Q: What does r2SCAN with spin-orbit coupling give for SrTh2I6 (space group No. 12)?
A: The spin splitting at the valence edge in r2SCAN is 0.000 meV, the Rashba coefficient of the valence edge in r2SCAN is 0.00 eV Å, the spin splitting at the conduction edge in r2SCAN is 0.000 meV, the Rashba coefficient of the conduction edge in r2SCAN is 0.00 eV Å and the valley splitting of the valence edge in r2SCAN is 0.000 meV.

Task: estimate the r2SCAN result for Sc2Fe (space group I4/mmm).
Answer: volume 18.6 Å³/atom

Task: estimate the r2SCAN+U+rVV10 result for KNiBrCl2 (space group No. 123).
Answer: density 3.51 g/cm³ and energy above competing phases 55 meV/atom

Q: What does r2SCAN+rVV10 give for MnO3Cl (space group No. 36)?
A: The net moment is 0.00 μB/atom.

Q: What does a learned potential, which relaxed it where DFT didn't give for LiAuSnTe2 (space group No. 129)?
A: The volume, as a learned potential alone relaxes it is 25.03 Å³ per atom, the formation energy, as a learned potential alone relaxes it is -0.398 eV per atom and the energy above rivals, as a learned potential alone relaxes it is 96 meV per atom.

Task: estimate the r2SCAN+rVV10 result for BaCaI4 (space group No. 12).
Answer: net moment 0.00 μB/atom

Task: estimate the PBE result for LiNiPtGa4 (space group No. 123).
Answer: density 8.56 g/cm³, energy above competing phases -16 meV/atom, cohesive energy 3.72 eV/atom and states at Fermi level 0.35 per eV per atom

Task: estimate the HSE06 result for KEuO2 (space group No. 166).
Answer: energy of formation -2.37 eV/atom

Q: What does HSE06 give for LiFeF4 (space group No. 65)?
A: The computed band gap is 4.80 eV.

Task: estimate the PBEsol+DMFT at 1200 K with a fixed double counting, paramagnetic result for Co5H (space group No. 87) (double counting: fixed, kelvin: 1200).
Answer: paramagnet's gap by DMFT 0.0 eV, mass enhancement by DMFT 1.9, electronic heat capacity coefficient γ by DMFT, per formula unit 67.5 mJ/(mol K²), paramagnet's largest lasting local moment along one axis by DMFT 0.9 μB and largest instantaneous local moment along one axis by DMFT 1.61 μB

Task: estimate the PBE result for Rb2Cu2TiS4 (space group P42/mcm).
Answer: computed least direct gap 1.89 eV

Task: estimate the PBE result for TbCuZn (space group No. 44).
Answer: shear modulus 16 GPa and Young's modulus 44 GPa

Q: What does r2SCAN+rVV10 give for CsCdI3 (cesium cadmium triiodide) (space group No. 2)?
A: The energy of formation is -1.14 eV/atom.

Q: What does r2SCAN give for Eu4Sb2O (space group I4/mmm)?
A: The bulk modulus is 49 GPa.

Task: estimate the r2SCAN result for ZrCo6Ge6 (space group No. 191).
Answer: mismatch between the filled Co d states and palladium's 0.54 eV

Task: estimate the r2SCAN result for GdRuOs (space group No. 74).
Answer: density 13.71 g/cm³, energy above competing phases 14 meV/atom, cohesive energy 6.38 eV/atom and states at Fermi level 1.02 per eV per atom